An O atom (bonded to 1 In and 2 Ga; 2.98 Å from the defect) at an O vacancy (charge +2; the missing O was bonded to 1 In, 1 Ga and 2 Zn; nearest metals Zn at 2.1 Å, In at 2.2 Å, Zn at 2.3 Å, Ga at 2.6 Å and Ga at 3.6 Å) in amorphous InGaZnO4 (cooled at 3 K/ps) was studied in DFT-r2SCAN (remark: not checked against measurements; a learned potential made the glass; includes a lasting rearrangement of the glass; without the cell's charged background, about 0.2 eV higher per unit of positive charge; with the core hole its sign may differ), where its initial-state O 1s core-level shift (CLS) from the mean O binding energy in the defect-free film equals 0.50 eV and its initial-state contribution to the O 1s binding energy shift, referenced to the same atom with no defect present equals -0.08 eV.